According to r²SCAN+U, Mg6ZnFeO8 (Cmmm, no. 65) has a volume of 9.5 Å3/atom. At the r²SCAN+rVV10 level, C11H13ClN2O5S (P-1, no. 2) shows a volume of 9.7 Å3/atom. According to r²SCAN+rVV10, Rb2YPuSe4 (P2/m, no. 10) has a volume of 31.0 Å3/atom. According to r²SCAN, CaRh2Al9 (P6/mmm, no. 191) has a volume of 18.4 Å3/atom. At the r²SCAN+U level, GaV2O5 (P-1) shows a volume of 10.3 Å3/atom. At the r²SCAN level, Ca2Cu3 (Cmce, no. 64) shows a volume of 19.8 Å3/atom. According to r²SCAN, Ca2PN3 (Cmce, no. 64) has a volume of 12.5 Å3/atom. According to r²SCAN, KCa2AtO6 (R3, no. 146) has a volume of 15.8 Å3/atom. According to r²SCAN+U, KAgPu2Cl8 (P2/m, no. 10) has a volume of 30.8 Å3/atom. According to r²SCAN+rVV10, LaMnInTe3 (Pnma) has a volume of 32.0 Å3/atom. At the r²SCAN+U level, Na2LiNiF6 (I4/mmm) shows a volume of 10.9 Å3/atom. At the r²SCAN level, CsTl2In3F12 (R-3m) shows a volume of 19.6 Å3/atom. At the r²SCAN level, La8FeRh2 (C2/m) shows a volume of 32.8 Å3/atom. At the r²SCAN+rVV10 level, Rb4PbP2S8 (Ibam, no. 72) shows a volume of 27.1 Å3/atom. At the r²SCAN level, HgNi2S3 (P-3m1) shows a volume of 16.9 Å3/atom. At the r²SCAN+U level, K3MoF7 (Cm, no. 8) shows a volume of 17.3 Å3/atom. According to r²SCAN, SrPt5P2 (Immm, no. 71) has a volume of 17.1 Å3/atom. At the r²SCAN level, Sr2Mg3Rh2 (C2/m) shows a volume of 24.1 Å3/atom. According to r²SCAN, Rb3Ag(PO4)2 (P-1) has a volume of 18.0 Å3/atom. At the r²SCAN+rVV10 level, Sn4TeS3 (Pm, no. 6) shows a volume of 26.8 Å3/atom. According to r²SCAN, La4RuPt (C2/c, no. 15) has a volume of 32.1 Å3/atom. At the r²SCAN level, BaAu4Ge3 (P4/mmm) shows a volume of 21.6 Å3/atom. According to r²SCAN+rVV10, Cs2NaAuBr6 (I4/mmm, no. 139) has a volume of 34.0 Å3/atom. At the r²SCAN level, CaFe2Ga3 (Cmcm, no. 63) shows a volume of 17.3 Å3/atom. According to r²SCAN, Sc6ZnTe2 (P-62m) has a volume of 22.3 Å3/atom. At the r²SCAN level, La5Y3 (P4/mmm, no. 123) shows a volume of 36.5 Å3/atom. According to r²SCAN+rVV10, In6I5Cl (C2/m) has a volume of 36.8 Å3/atom. According to r²SCAN, Ca6PN2 (C2/m, no. 12) has a volume of 24.4 Å3/atom. At the r²SCAN+rVV10 level, Rb2NpS2Cl2 (I4/mmm, no. 139) shows a volume of 32.4 Å3/atom. According to r²SCAN, TiNbSn (I4/mmm) has a volume of 19.5 Å3/atom. At the r²SCAN level, MnCo3C (Pm-3m, no. 221) shows a volume of 10.5 Å3/atom. According to r²SCAN+rVV10, CsAgZrTe3 (P21/m, no. 11) has a volume of 34.0 Å3/atom.